Simulation summary

K3Ag3Sb2 (R-3m, No. 166); DFT-LDA; hole mass (harmonic mean over directions): 0.385 m_e
Na3BiS4 (I-42m, No. 121), using the Ag3BiS4 cell parameters; r2SCAN meta-GGA; mean distance to the nearest neighbour: 2.469 Å; mean distance from the Na site to its 4 nearest neighbours: 2.575 Å
HgZnSe2 (Cm, No. 8); DFT (PBEsol); bulk modulus: 57 GPa
AlInO2 (I4mm, No. 107), -1% axial strain in the [110] direction; r2SCAN meta-GGA; mean transverse strain: 0.163 %
Cu3Au-type TiPt3; r2SCAN-L; mean Fermi velocity: 2.340 10⁵ m/s
2H-silicon carbide (P63mc, No. 186), [11-20], [1-100] shear strain component = +1.2%; GFN1-xTB (tight binding); lowest optical phonon at the zone centre (negative if imaginary): 232.6 cm⁻¹
Sn3Pb5O12 (P1); r2SCAN meta-GGA; calculated band gap: 1.12 eV
MgLa2TlN (P4/mmm, No. 123); DFT (PBEsol) (remark: without LO-TO splitting); highest zone-center phonon frequency: 329 cm⁻¹